First-principles data

With LDA, we obtain for a substitutional Ru impurity at the Rh site in RhMnP [P31m] (1 out of 9) a density of states within about 0.4 eV of the Fermi level of 0.699 states/eV per atom, a spin polarisation near the Fermi level of -24.32 %, a net spin moment of the cell of 27.18 μB and a largest spin moment on one atom of 2.979 μB.